{"formula": "tetragonal Cs2CrTe2", "sg": "No. 132", "xc": "DFT (r2SCAN)", "remark": "the magnetic order is undecided", "total magnetic moment per atom [μB/atom]": 0.80}
{"formula": "rhombohedral BaReF6", "sg": "No. 148", "xc": "DFT (r2SCAN)", "remark": "the magnetic order is undecided", "total magnetic moment per atom [μB/atom]": 0.00}
{"formula": "rhombohedral RbPS3", "sg": "No. 160", "xc": "DFT (r2SCAN)", "total magnetic moment per atom [μB/atom]": 0.00}
{"formula": "cubic Sm3Pd3Bi4", "sg": "No. 220", "xc": "DFT (r2SCAN)", "remark": "4f moments left out", "total magnetic moment per atom [μB/atom]": 0.00}
{"formula": "monoclinic Li2Fe5S8", "sg": "No. 5", "xc": "DFT (r2SCAN)", "total magnetic moment per atom [μB/atom]": 0.27}
{"formula": "orthorhombic Ta3SiN", "sg": "No. 63", "xc": "DFT (r2SCAN)", "total magnetic moment per atom [μB/atom]": 0.00}
{"formula": "cubic CaPtTe", "sg": "No. 216", "xc": "DFT (PBE)", "total magnetic moment per atom [μB/atom]": 0.00}
{"formula": "tetragonal LuOs2Ge2", "sg": "No. 139", "xc": "DFT (r2SCAN)", "total magnetic moment per atom [μB/atom]": 0.00}
{"formula": "orthorhombic Y2NiAl", "sg": "No. 38", "xc": "DFT (r2SCAN)", "total magnetic moment per atom [μB/atom]": 0.00}
{"formula": "MnFeCo4Sn2", "sg": "P4/mmm", "xc": "DFT (r2SCAN)", "total magnetic moment per atom [μB/atom]": 1.38}
{"formula": "tetragonal Gd2PdPt3Ge4", "sg": "No. 115", "xc": "DFT (r2SCAN)", "total magnetic moment per atom [μB/atom]": 0.00}
{"formula": "monoclinic CdAs2O6", "sg": "No. 12", "xc": "r²SCAN+rVV10", "total magnetic moment per atom [μB/atom]": 0.00}
{"formula": "monoclinic Np2Tc3Si4", "sg": "No. 14", "xc": "DFT (r2SCAN)", "total magnetic moment per atom [μB/atom]": 0.77}
{"formula": "Ni2Fe3F12", "sg": "C2/m", "xc": "r²SCAN+U", "remark": "the magnetic order is undecided", "total magnetic moment per atom [μB/atom]": 0.59}
{"formula": "rhombohedral Mg4(CN2)N2", "sg": "No. 166", "xc": "DFT (r2SCAN)", "total magnetic moment per atom [μB/atom]": 0.00}
{"formula": "monoclinic YCuTe2", "sg": "No. 10", "xc": "DFT (r2SCAN)", "total magnetic moment per atom [μB/atom]": 0.00}